Computed values

When Ta₃AlC₂ MAX phase (at p = 4 GPa) is calculated with DFT-r2SCAN (remark: without LO-TO splitting), the highest-frequency Γ mode without LO–TO splitting is 713 1/cm.
We ran DFT-PBEsol on InGeTe2 (R-3m) (-1.5% biaxial strain in the (0001) plane) (remark: doubtful) and found that its ΔE vs. the undeformed cell is 2.311 meV per atom.
When Zn3Ga3SbAs2S3 (Cm) is calculated with DFT-HSE06, the theoretical energy band gap is 1.50 eV.
When MgAu₂SnTe₄ (I4̄) (fixed MgAg₂SnTe₄ cell) is calculated with HISS, the theoretical energy band gap is 0.41 eV.
We ran DFT (LDA) on Ti₂Ru₃In (P4/mmm) and found that its N(E) within ~0.2 eV of E_F is 0.532 states/eV per atom.
We ran DFT-HSE06 on Mg₂Nb₂Se₇ (C2/m) and found that its enthalpy of formation is -0.81 eV atom⁻¹.
We ran PBEsol+U on Zr₃MnO (Pm3̄m) (uniaxial ε_[110] = -3%, ε_⊥ = 0) and found that its theoretical energy band gap is 0.00 eV.
We ran GLLB-SC on CoIr3Sb4Te4 (R3) and found that its theoretical E_g (direct) is 1.055 eV.
We ran PET-OMAD-S (machine-learned potential) on LiCuGa₂Se₄ (I4̄2m) and found that its Voigt–Reuss–Hill shear modulus is 23.16 GPa, its aggregate Young's modulus Y (VRH) is 60.58 GPa, its single-crystal elastic constant C11 is 71.75 GPa, its single-crystal elastic constant C12 is 44.87 GPa, its single-crystal elastic constant C13 is 41.00 GPa and its single-crystal elastic constant C33 is 75.26 GPa.
We ran DFT-HSE06 on Sr₂OIBr (Ima2) and found that its average volume per atom is 30.7 A^3/atom.
When LuTaN2 (P63/mmc) is calculated with DFT-PBEsol (remark: without LO-TO splitting), the highest-frequency Γ mode without LO–TO splitting is 667 1/cm.
When ScWB₂ (Amm2) is calculated with r2SCAN+D3(BJ), the average volume per atom is 11.2 A^3/atom.
When Sc₃Zr (Cmmm) is calculated with DFT-PBEsol, the K_0 is 65 GPa.
We ran DFT-r2SCAN on MgSc₃Co₂ (P4/mmm) (remark: doubtful: two programs disagree under PBEsol) and found that its N(E) within ~0.4 eV of E_F is 0.434 states/eV per atom and its maximum site-projected spin moment is 1.283 Bohr magnetons.
When AlPOTe₃ (P1) is calculated with MACE-MPA-0 (machine-learned potential), the K_0 is 19 GPa.
We ran WC on Mo2WRu3Ni6 (C2/m) (-3.6% biaxial strain in the (001) plane) and found that its N(E) within ~0.4 eV of E_F is 0.861 states/eV per atom.